First-principles data

crystal	space group	system	functional	remark	vacancy trapping energy of interstitial sulfur neglecting zero-point energy (positive when trapping is favorable) [eV]	S–vacancy binding energy (relative to interstitial S, positive for attraction, with r2SCAN ZPE correction) [eV]
tantalum	No. 229	S–vacancy complex, S coordinated by 5 Ta	RPBE on rescaled r²SCAN geometries	not checked against measurements	2.52	2.56